Simulation summary

Formula & Symmetry & System & Method & Remark & Result \\
\hline
TaSnS2Se2 & Pm, #6 & freestanding sheet, 1-layer & LDA & - & electronic density of states near the Fermi level (within about 0.2 eV) 0.399 states/eV per atom \\
TiCrSb2(11-20) & P-3m1, #164 & slab thickness = 4.0 Å & GGA-PBE & - & electronic density of states near the Fermi level (within about 0.2 eV) 1.101 states/eV per atom; spin polarisation near the Fermi level 43.54 %; largest atomic spin magnetic moment 3.492 μB \\
beta-tin & I4_1/amd, #141 & - & LDA & - & electronic density of states near the Fermi level (within about 0.2 eV) 0.456 states/eV per atom; mean magnitude of the group velocity on the Fermi surface 13.08 10⁵ m/s \\
TiMo5(1 0 0) & P2/m, #10 & slab thickness = 8.2 Å & GGA-PBE & - & electronic density of states near the Fermi level (within about 0.2 eV) 0.931 states/eV per atom \\
AgFeAs(0 0 1) & P4/nmm, #129 & slab thickness = 12.2 Å & GGA-PBEsol & doubtful & electronic density of states near the Fermi level (within about 0.2 eV) 0.515 states/eV per atom \\
hcp K & P63/mmc & (0001) surface, 15.6 Å film & PBE+D3(BJ) & - & electronic density of states near the Fermi level (within about 0.2 eV) 0.824 states/eV per atom \\
RuIr(11-20) & R-3m, #166 & slab thickness = 6.7 Å & GGA-PBEsol & - & electronic density of states near the Fermi level (within about 0.2 eV) 1.304 states/eV per atom \\
PtNiGe(0 1 0) & Pmmn, #59 & slab thickness = 11.0 Å & GGA-PBEsol & - & electronic density of states near the Fermi level (within about 0.2 eV) 0.605 states/eV per atom \\
delafossite PtCoO2(11-20) & - & slab thickness = 4.2 Å & GGA-PBEsol & - & electronic density of states near the Fermi level (within about 0.2 eV) 0.854 states/eV per atom \\
Ti3MoSi2C6(1 0 0) & C2, #5 & slab thickness = 9.7 Å & r2SCAN+D3(BJ) & - & electronic density of states near the Fermi level (within about 0.2 eV) 0.228 states/eV per atom \\
LaIrSi3(1 0 0) & I4mm, #107 & slab thickness = 4.3 Å & RPBE & - & electronic density of states near the Fermi level (within about 0.2 eV) 0.651 states/eV per atom \\
ThCr2Si2-type SrCo2P2 & - & - & LDA & - & electronic density of states near the Fermi level (within about 0.2 eV) 0.807 states/eV per atom; spin polarisation near the Fermi level 20.55 %; largest atomic spin magnetic moment 0.266 μB \\
TiGeSi & Fdd2, #43 & - & RPBE & - & electronic density of states near the Fermi level (within about 0.2 eV) 0.360 states/eV per atom \\
CSi3(11-20) & P3m1, #156 & slab thickness = 10.1 Å & GGA-PBEsol & - & electronic density of states near the Fermi level (within about 0.2 eV) 0.182 states/eV per atom \\
PtAl4 & I4/m, #87 & - & GGA-PBEsol & - & electronic density of states near the Fermi level (within about 0.2 eV) 0.377 states/eV per atom \\
CoCu(10-10) & P6_3/mmc, #194 & slab thickness = 4.3 Å & GGA-PBEsol & doubtful: the average over energy may be far from the value at the Fermi level itself, and can even change the other way & electronic density of states near the Fermi level (within about 0.2 eV) 0.906 states/eV per atom; spin polarisation near the Fermi level -61.17 % \\